Simulation summary

Compound & Space group & Case & Theory & a [Å] & c [Å] & Theoretical density [g/cc] & Mean nearest-neighbour (NN) spacing [Å] \\
\hline
ordered InSe0.5S0.5 & R3m & at 6 GPa & PBE+D3(BJ) & 3.804 & 23.09 & 5.863 & 2.538 \\
ordered CsBr0.5Cl0.5 & P4/mmm & - & DFT-PBEsol & 5.881 & 4.161 & 4.399 & 3.602 \\